DFT results

PBEsol on r2SCAN geometries gives one impact of a neutral 25 eV Ar atom on Cl-saturated (2×1) dimer surface of Si(100), one Cl per dimer atom, after 6.8 nm⁻² of Cl→F exchange (perpendicular incidence, path 1.31 Å from one Si lying 2.5 Å below the top and 0.63 Å from a second Si lying 3.8 Å below the top, slab temperature 0 K) (remark: not checked against measurements; not converged with the k-mesh; one trajectory, not a mean) a lasting energy change (of the relaxed slab holding the Ar and whatever left it, at rest, over the untouched slab and the free projectile) of 6.85 eV. DFT (r2SCAN) predicts that one impact of a neutral 50 eV Ar atom on α-quartz SiO2(0001) with 9.7 geminal silanols per nm², after 9.7 exchanges per nm² of OH for Cl (incident along the normal, aimed at a point 0.1 Å from the highest Si atom, on a line that passes 1.31 Å from Cl 1.5 Å above the top and 0.10 Å from Si at the top, slab at 0 K) (remark: not checked against measurements; one trajectory, not a mean) has a lasting energy change (of the relaxed slab and whatever left it, at rest, over the untouched slab and the free projectile) of 9.31 eV.